## tetragonal FeInAl2 (space group I4/mmm, tetragonal)
DFT (r2SCAN) results
average DOS within approximately ±0.2 eV of the Fermi level: 0.288 states/eV per atom
Fermi velocity averaged over the Fermi surface: 8.953 10⁵ m/s
spin polarisation in the vicinity of the Fermi level: 16.84 %
largest local magnetic moment (spin contribution): 2.802 μB

## tetragonal HfSiO4 (space group I41/amd, tetragonal), +1.5% biaxial strain in the (001) plane
HSE06+BSE results
Eb^exc of the direct-exciton ground state: 1.069 eV
EX (lowest bright state): 6.319 eV
refractive index at 589 nm including excitonic effects: 2.018